| Compound | Space group | Theory | Result |
|---|---|---|---|
| Y₃NiAl₃Sn₂ | P-62m | r²SCAN | G-modulus 49.5 GPa; E 123 GPa; Poisson ratio (ν) 0.24; density ρ 5.53 g/cm3; bulk modulus B 78.8 GPa; universal anisotropy index A^U 0.77 |
| Y₂MgCo₂ | Immm | r²SCAN | incompressibility 64 GPa |
| CaY₂Zr₃N₆ | C2/m | r²SCAN | VLT (10 nm film) 92 %; hyperbolic spectral bandwidth Δ(ħω) 0.00 eV; ⟨ε2^inter⟩ (800–2500 nm) 2.4 |
| C8H14K2O12 | P21/c | r2SCAN+rVV10 shifted to the HSE06 gap | n(0) 1.56; high-frequency relative permittivity 2.42; n(589 nm) 1.57; static electronic birefringence 0.134; Δn(589 nm) 0.141; νd 62 |
| VPd₈Zn₂ | C2/m | r²SCAN | E_f -0.33 eV atom⁻¹ |
| ZrFeP | P4/nmm | r²SCAN | mean atomic volume 14.8 A^3/atom |
| LiNi₆O₆F | I4/mmm | r2SCAN+U | mean Bader atomic volume of lithium 2.9 Å³; mean Bader atomic volume of nickel 8.3 Å³; mean Bader atomic volume of oxygen 10.3 Å³; mean Bader atomic volume of fluorine 12.3 Å³ |
| InSe | I4/mcm | r2SCAN+SOC | spin splitting ΔEVB 0.00 meV; coefficient α of the SOC-induced valence-band spin splitting 0.00 eV Å; conduction-band spin splitting 0.00 meV; conduction band spin splitting parameter αc 0.00 eV Å |
| BaSn₃I₈ | R-3m | r2SCAN+rVV10 | Vzz(Ba) 2.17 ×10²¹ V/m²; electric field gradient asymmetry η at the barium nucleus 0.00; absolute value of the nuclear quadrupole coupling constant of barium 12.4 MHz; maximum barium nuclear quadrupole resonance (NQR) frequency 6.20 MHz; Vzz(Sn) 1.88 ×10²¹ V/m²; electric field gradient asymmetry η at the tin nucleus 0.38 |
| LiCuZrS₃ | P2₁/m | r²SCAN | Vzz(Li) -0.078 ×10²¹ V/m²; electric field gradient asymmetry η at the lithium nucleus 0.13; absolute value of the nuclear quadrupole coupling constant of lithium 0.075 MHz; maximum lithium nuclear quadrupole resonance (NQR) frequency 0.038 MHz; Vzz(Cu) 1.75 ×10²¹ V/m²; electric field gradient asymmetry η at the copper nucleus 0.99 |
| RbEuP₄O₁₂ | P2₁/c | r²SCAN | mean Bader atomic volume of rubidium 27.0 Å³; mean Bader atomic volume of europium 14.6 Å³; mean Bader atomic volume of phosphorus 2.9 Å³; mean Bader atomic volume of oxygen 15.9 Å³ |
| AcCoSeO₆ | P312 | r2SCAN+SOC | spin splitting ΔEVB 62 meV; conduction-band spin splitting 26 meV |
| YbSnTeO₆ | P312 | HSE06 | calculated band-gap energy 0.00 eV |
| cubic CsCdCl₃ | Pm-3m | r2SCAN+rVV10 | elastic modulus c11 69.9 GPa; elastic modulus c12 22.8 GPa; elastic modulus c44 15.8 GPa |
| Cs₂Cd₂S₃ | C2/m | r2SCAN+SOC | spin splitting ΔEVB 0.00 meV; coefficient α of the SOC-induced valence-band spin splitting 0.00 eV Å; conduction-band spin splitting 0.00 meV; conduction band spin splitting parameter αc 0.00 eV Å |
| CoFe3Cr2(PO4)6 | R3 | r2SCAN+U | m*_DOS (electrons) 20 m_e; 300 K effective density of conduction-band states NC 2.2e+21 cm^-3; splitting between the lowest CB and the next like-spin CB 0.00 eV; exchange splitting between the conduction band minima of the two spin channels 1.09 eV; effective hole mass 7.3 m_e; hole DOS effective mass 9.2 m_e |
| KCrV₂O₇ | P2/c | r2SCAN+U | potassium 3p occupation number per atom 6.0; K 3p-band center vs. VBM (occupied states) -11.96 eV; chromium 3d occupation number per atom 4.0; Cr 3d-band center vs. VBM (occupied states) -2.19 eV; vanadium 3d occupation number per atom 2.9; V 3d-band center vs. VBM (occupied states) -4.06 eV |
| SrMnPtO6 | P312 | r²SCAN | calculated band-gap energy 0.25 eV |
| A-site-ordered perovskite LaCu₃Mn₄O₁₂ | - | r2SCAN+U | Vzz(La) 0.00 ×10²¹ V/m²; Vzz(Cu) -10.5 ×10²¹ V/m²; electric field gradient asymmetry η at the copper nucleus 0.14; absolute value of the nuclear quadrupole coupling constant of copper 55.8 MHz; maximum copper nuclear quadrupole resonance (NQR) frequency 28.0 MHz; Vzz(Mn) -0.79 ×10²¹ V/m² |
| C₈H₅NOS₂ | Pna2₁ | r2SCAN+rVV10 | Vzz(O) -12.5 ×10²¹ V/m²; electric field gradient asymmetry η at the oxygen nucleus 0.28; absolute value of the nuclear quadrupole coupling constant of oxygen 7.72 MHz; maximum oxygen nuclear quadrupole resonance (NQR) frequency 2.28 MHz; Vzz(N) -8.97 ×10²¹ V/m²; electric field gradient asymmetry η at the nitrogen nucleus 0.22 |
| RbKS | Pnma | r2SCAN+rVV10 | Pugh's ductility index (B/G) 2.09; longitudinal wave velocity 3.59 km/s; vt 1.94 km/s; mean sound speed 2.17 km/s; TD 204 K; minimum lattice contribution to the thermal conductivity 0.42 W m-1 K-1 |
| Ti4Rh15Sn | P4/mmm | r²SCAN | Drude plasma energy ħΩ_p 4.41 eV; square root of the mean-square Fermi velocity 3.43 ×10⁵ m/s; resistivity–mean free path product (ρλ) 9.89 ×10⁻¹⁶ Ω m²; minimum plasma frequency 3.48 eV; max. plasma freq. 4.80 eV; ρλ product along the best axis 8.27 ×10⁻¹⁶ Ω m² |
| SrMg₂Ga | P4/nmm | r²SCAN | reflectance at 450 nm 70 %; reflectance at 550 nm 69 %; reflectance at 633 nm 67 %; reflectance at 650 nm 67 % |
| Cs3F5 | Fdd2 | r2SCAN shifted to the HSE06 gap | n (E ∥ a, λ = 589 nm) 1.96; refractive index along the b axis at 589 nm 2.03; nc(589 nm) 1.55 |
| Zn₄Al₃ | P-1 | r²SCAN | wavelength of the dip in R(λ) 610 nm; dip reflectance 70 % |
| BaPd₂Ga | P6₃/mmc | r²SCAN | mean Bader atomic volume of barium 28.6 Å³; mean Bader atomic volume of palladium 23.4 Å³; mean Bader atomic volume of gallium 19.2 Å³ |
| PdPt2As | Cmcm | r²SCAN | unscreened intraband plasma energy 4.85 eV; unscreened plasma energy (minimum over polarisation directions) 4.16 eV; lowest plasmon excitation energy 14.92 eV; Q_LSP (−ε′/ε″) at 633 nm 0.10; solar-weighted absorptance of an optically thick sample 41 %; VLT (10 nm film) 22 % |
| BaSrCu3CmO7 | Pmm2 | HSE06 | calculated band-gap energy 0.00 eV |
| Cs₂SiOSe₂ | C2/m | r2SCAN+rVV10 | Vzz(Si) 2.97 ×10²¹ V/m²; electric field gradient asymmetry η at the silicon nucleus 0.30; Vzz(O) 6.53 ×10²¹ V/m²; electric field gradient asymmetry η at the oxygen nucleus 0.84; absolute value of the nuclear quadrupole coupling constant of oxygen 4.04 MHz; maximum oxygen nuclear quadrupole resonance (NQR) frequency 1.10 MHz |
| Cu₆Ga₆Sn | Immm | r²SCAN | minimum Cu–Cu interatomic distance 2.53 Å; shortest Cu–Ga bond length 2.55 Å; minimum Ga–Ga interatomic distance 2.58 Å; shortest Ga–Sn bond length 2.99 Å |
| Fe(SO4)2 | P1 | r2SCAN+U | opposite-spin valence band edge below the VBM 0.21 eV; fully spin-polarised energy range at the bottom of the conduction band 1.87 eV |
| Ba₂Al₃Si₂ | C2/m | r²SCAN | PDOS(EF) of barium 5d orbitals per eV per atom of Ba 0.39; PDOS(EF) of aluminum 3p orbitals per eV per atom of Al 0.20; PDOS(EF) of silicon 3p orbitals per eV per atom of Si 0.39 |